* As1 Ca1 Ir1 in P6̄m2: r2SCAN meta-GGA volume 21.2 Å³/atom
* Cu8 Mn1 in I4/mmm: r2SCAN+rVV10 (remark: not the ground state) density of states within about 0.2 eV of the Fermi level 0.344 states/eV per atom, spin polarisation near the Fermi level -19.10 %, largest spin moment on one atom 4.009 μB